Computed values

crystal, case, theory, remark, quadrupole coupling C_Q of ¹¹⁵In [MHz], field-gradient asymmetry η
amorphous InGaZnO4 (cooled at 3 K/ps), "In atom (bonded to 6 O at 2.05 to 2.43 Å) (the higher in coupling of 2 such), defect-free, quenched sample 4", r2SCAN, "such values missed their lab check, which had only other elements; a learned potential made the glass", 304, 0.59